Formula  Symmetry  System  Theory  Remark  Result
Ba2AlNbO6  Fm-3m  Nb on Al's site  r2SCAN with HSE06 band edges  further charges may be stable  zero phonon line (hole capture at charge +1) 3.72 eV; relaxation energy (hole capture at charge +1) 0.73 eV; mean phonon energy (hole capture at charge +1) 91 meV; emission peak if radiative (hole capture at charge +1) 2.99 eV; emission width at 300 K (hole capture at charge +1) 0.63 eV
CuIrTeO6  #15  -  r2SCAN+U  -  field gradient Vzz (Ir) 18.5 ×10²¹ V/m²; field gradient's asymmetry (Ir) 0.19
ScAuGa5  P4/mmm  -  DFT (r2SCAN)  -  field gradient Vzz (Au) 3.23 ×10²¹ V/m²; field gradient's asymmetry (Au) 0.00; quadrupole coupling size (Au) 42.7 MHz; highest NQR line (Au) 21.3 MHz
ZnH2Se2O8  P21/c  at 300 K  DFT (r2SCAN)  -  frequency below which heat is carried (50%) 48 cm-1; frequency below which heat is carried (90%) 160 cm-1
Sr5Ni4Zn  #12  -  DFT (r2SCAN)  -  resistivity times mean free path along worst axis 50.2 ×10⁻¹⁶ Ω m²
Sr2Ir2O7  #227  -  DFT (r2SCAN)  -  quadrupole coupling size (Ir) 390 MHz; highest NQR line (Ir) 195 MHz
I-42m Zr3GeO8(001) on P63mc CdS(11-20)  -  -  r2SCAN+rVV10  -  interface dipole 0.14 eV
Ni2WSe4  I-42m  -  r2SCAN+rVV10  -  rms displacement along one axis at 0 K (Ni) 0.050 Å; rms displacement along one axis at 0 K (W) 0.033 Å; rms displacement along one axis at 0 K (Se) 0.046 Å
MnCr3P6Te2O24  P1  -  r2SCAN+U  -  mean electron mass 17.00 electron masses
MgPd2Zn2  P4/mbm  -  DFT (r2SCAN)  -  daylight through a 10 nm film 33 %
Cd(OH)Cl  #186  -  r2SCAN+rVV10  -  rms displacement along one axis at 298 K (Cd) 0.132 Å; rms displacement along one axis at 298 K (O) 0.113 Å; rms displacement along one axis at 298 K (H) 0.192 Å; rms displacement along one axis at 298 K (Cl) 0.124 Å
Ti6AuZn5  Cmmm  -  DFT (r2SCAN)  -  field gradient Vzz (Au) -18.8 ×10²¹ V/m²; field gradient's asymmetry (Au) 0.25; quadrupole coupling size (Au) 249 MHz; highest NQR line (Au) 126 MHz